compound, space group, system, functional, result
YAlC, Cmcm, -, optB86b-vdW, mass density 4.37 g/cm³; ΔE vs. competing phases -14 meV per atom; DOS at EF 0.13 per eV per atom
ScTi3N4, R-3m, "double counting: following, bands: r2scan, kelvin: 600", "r2SCAN+DMFT at 600 K, paramagnetic", DMFT bandgap Eg in the PM phase 0.0 eV; DMFT mass enhancement 1.17; DMFT Sommerfeld coefficient Cel/T per formula unit 8.4 mJ/(mol K²); long-time local moment from DMFT 0.09 μ_B; equal-time local moment from DMFT 1.417 μ_B